First-principles data

Compound  Symmetry  Method  Energy of formation [eV per atom]  lab value
YZr15Si16  Cm  r2SCAN  -1.0  -
monocalcium aluminate  P21, #4  r2SCAN  -3.3  CaAl2O4 (orthorhombic): formation enthalpy -2326 kJ/mol
Er4GeTe3  Cmmm, #65  r²SCAN+rVV10  -1.5  -
Li24Nb7WO32  Cm, #8  r2SCAN  -2.6  -